Calculated properties

Sc2LaTe4 [Cmcm]; r2SCAN+rVV10; calculated E_gap 0.0 eV
Fr5Br4F [I4]; r2SCAN+rVV10; calculated E_gap 4.3 eV
AcPuN2Br [P21/m]; r2SCAN; calculated E_gap 0.7 eV
C6H9N7O3 [P-1]; HSE06; calculated E_gap 3.3 eV
AuPt2Hf [P4/mmm]; r2SCAN; calculated E_gap 0.0 eV
Ca2C2H [C2/c]; HSE06; calculated E_gap 0.0 eV
CrVO4-type TiPO4; HSE06; calculated E_gap 3.2 eV
IrRh3 [P4/mmm]; HSE06; calculated E_gap 0.0 eV
PaCaCl6 [R-3]; r2SCAN+rVV10; calculated E_gap 1.2 eV
Hg2O2HBr [Cmmm]; r2SCAN; calculated E_gap 1.4 eV
Rh5CsS8 [C2/m]; HSE06; calculated E_gap 1.4 eV
AgInGa2Br8 [P-3]; HSE06; calculated E_gap 3.8 eV
Ta2O5 [C2/m]; HSE06; calculated E_gap 3.8 eV [expt.: Ta2O5 (phase not stated): band gap 4.0 eV]
TiCr2Na2Te6 [C2/m]; r2SCAN+rVV10; calculated E_gap 0.0 eV
La2Ni4Sb3As [P-4m2]; r2SCAN; calculated E_gap 0.0 eV
MnP2O6 [C2/c]; r2SCAN+U; calculated E_gap 4.7 eV